pseudomorphic silver on the bare (0001) surface of θ-phase TaN terminated by tantalum, 3-monolayer film / r2SCAN+rVV10 (remark: the slab's magnetism may be an artefact) / surface work function 4.34 eV / nearest-neighbor distance from the first layer to substrate Ta 2.90 angstrom / net Bader charge per atom of the first layer -0.27 e / top-layer spin magnetic moment per atom (Hirshfeld, absolute value) 0.00 μ_B / d-band center of the top layer relative to the Fermi level -4.35 eV
N/C54-TiSi2(111) adlayer system with atomic N on the Si termination, surface cell area 1.36 nm² / rev-vdW-DF2 (remark: the surface itself rearranges) / φ (coverage 17.6 nm⁻²) 5.47 eV / average Bader charge per adsorbate at a coverage of 17.6 nm⁻² -1.99 e / φ (coverage 20.6 nm⁻²) 5.51 eV / average Bader charge per adsorbate at a coverage of 20.6 nm⁻² -2.03 e
Al3Sc [Pm-3m], free-standing 1.02 nm thick (100) film, 5 atomic layers, both faces Al-terminated, with 6 Cl atoms/nm² adsorbed in an ordered layer on the top face / DFT-r2SCAN (remark: this method missed its lab check on elements' work functions) / work function Φ averaged over both faces 4.22 eV
γ-TiAl(110) (Al termination) with a CH3CH(CH2)CH3 adlayer, surface cell area 1.37 nm² / rev-vdW-DF2 (remark: the surface itself rearranges; at best metastable in rev-vdW-DF2) / φ (coverage 5.8 nm⁻²) 4.22 eV / average Bader charge per adsorbate at a coverage of 5.8 nm⁻² -0.70 e
PtAl [P213], free-standing 0.98 nm thick (100) film, 8 atomic layers, both faces Al/Pt-terminated and cut 0.92 Å above the next Al/Pt layer / PBEsol on rescaled r2SCAN geometries (remark: this method missed its lab check on elements' work functions) / Φ 4.58 eV
bare WC(0001), ending in W, inhibitor layer of aniline (bound by aniline → C6H6N* + ½ H2), lateral cell area 0.88 nm², 1.1 molecules per square nanometre / r2SCAN+rVV10 (remark: another form of the layer is likelier) / workfunction 3.75 eV
copper (100) surface, bare before adsorption, with 7.9 × 10¹⁴ I atoms/cm² adsorbed, 1.01 nm² surface cell / RPBE//r2SCAN+rVV10 (remark: a rebuilt layer, which a real surface needn't reach; r2SCAN+rVV10 missed its lab check on level shifts) / electron work function 4.79 eV / Φ(modified) − Φ(unmodified) 0.45 eV
Al [No. 225], isolated [111] nanowire with a diameter of 0.45 nm, made, 7 atoms per unit cell / PBEsol on rescaled r2SCAN geometries (remark: this method missed its lab check on elements' work functions; may not be converged in k-points) / Φ 4.40 eV
NH3 adsorbed on Ir(211), surface cell area 1.09 nm² / rev-vdW-DF2 (remark: at best metastable in rev-vdW-DF2) / φ (coverage 9.1 nm⁻²) 2.43 eV / average Bader charge per adsorbate at a coverage of 9.1 nm⁻² -0.01 e
RhSi [No. 198], isolated [110] nanowire with a diameter of 1.07 nm, made, 46 atoms/cell, cell formula Rh23Si23 / DFT-r2SCAN (remark: this method missed its lab check on elements' work functions) / Φ 4.68 eV
CH on NiSi(111) with mixed Ni/Si termination, surface cell area 1.16 nm² / rev-vdW-DF2 / φ (coverage 0.9 nm⁻²) 4.78 eV / average Bader charge per adsorbate at a coverage of 0.9 nm⁻² -1.69 e / φ (coverage 3.5 nm⁻²) 4.38 eV / average Bader charge per adsorbate at a coverage of 3.5 nm⁻² -1.69 e / φ (coverage 5.2 nm⁻²) 4.16 eV / average Bader charge per adsorbate at a coverage of 5.2 nm⁻² -1.68 e
an adlayer of CH3 on Al/Ni-terminated NiAl(110), 0.94 nm² cell / rev-vdW-DF2 (remark: the surface itself rearranges; at best metastable in rev-vdW-DF2; a forced packing, past saturation) / φ (coverage 12.8 nm⁻²) 4.35 eV / average Bader charge per adsorbate at a coverage of 12.8 nm⁻² -0.60 e
adlayer of chd on Ru(0001), 1.02 nm² cell, chd: 1,3-cyclohexadiene / rev-vdW-DF2 / φ (coverage 2.0 nm⁻²) 3.67 eV / average Bader charge per adsorbate at a coverage of 2.0 nm⁻² -0.41 e / φ (coverage 2.9 nm⁻²) 3.42 eV / average Bader charge per adsorbate at a coverage of 2.9 nm⁻² -0.50 e
PF3 on CoAl(110) with mixed Al/Co termination, surface cell area 0.91 nm² / rev-vdW-DF2 / φ (coverage 4.4 nm⁻²) 5.53 eV / average Bader charge per adsorbate at a coverage of 4.4 nm⁻² -0.14 e / φ (coverage 5.5 nm⁻²) 5.52 eV / average Bader charge per adsorbate at a coverage of 5.5 nm⁻² -0.20 e
CH3C adsorbed on Mo(321), surface cell area 1.11 nm² / rev-vdW-DF2 (remark: a forced packing, past saturation) / φ (coverage 13.5 nm⁻²) 2.92 eV / average Bader charge per adsorbate at a coverage of 13.5 nm⁻² -0.74 e
nickel (111) surface, bare before adsorption, with 4.8 × 10¹⁴ H atoms/cm² adsorbed, 0.62 nm² surface cell / r2SCAN+rVV10 (remark: this method missed its lab check on level shifts) / electron work function 5.04 eV / Φ(modified) − Φ(unmodified) 0.10 eV